Computed values

Q: What does scalar-relativistic r2SCAN give for the isolated neutral Lu–Ta diatomic system (lowest electronic state found, classical scattering by the repulsive part of the potential, by centre-of-mass energy) (remark: not checked against measurements)?
A: The MTCS at 100 eV is 5.00 Å², the MTCS at 300 eV is 3.37 Å², the MTCS at 1000 eV is 2.06 Å² and the MTCS at 3000 eV is 1.23 Å².

Task: estimate the scalar-relativistic MP2 result for an isolated pair of neutral Lu and Re atoms (lowest electronic state found, classical scattering by the repulsive part of the potential, by centre-of-mass energy) (remark: not checked against measurements; less sure, as one determinant describes the pair poorly; far from CCSD(T), as second order isn't enough).
Answer: MTCS at 100 eV 4.90 Å² and MTCS at 300 eV 3.38 Å²

Q: What does scalar-relativistic ωB97M-V give for an isolated system of two neutral lutetium atoms (lowest electronic state found, classical scattering by the repulsive part of the potential, by centre-of-mass energy) (remark: not checked against measurements)?
A: The MTCS at 100 eV is 5.10 Å², the MTCS at 300 eV is 3.37 Å², the MTCS at 1000 eV is 2.05 Å² and the MTCS at 3000 eV is 1.22 Å².

Q: What does scalar-relativistic MP2 give for an isolated pair of neutral La and Pb atoms (lowest electronic state found, classical scattering by the repulsive part of the potential, by centre-of-mass energy) (remark: not checked against measurements; less sure, as one determinant describes the pair poorly)?
A: The MTCS at 100 eV is 6.50 Å², the MTCS at 300 eV is 4.13 Å², the MTCS at 1000 eV is 2.38 Å² and the MTCS at 3000 eV is 1.33 Å².